Calculated properties

According to r2SCAN, ZrZn (#164) (on the lattice of MgZr) has an ab-plane ρ × λ of 15.01 10⁻¹⁶ Ω m² and an out-of-plane (c-axis) ρλ product of 27.76 10⁻¹⁶ Ω m².

According to WC, Au4ZrS4 (I-42m) has an average volume per atom of 21.9 Å³/atom.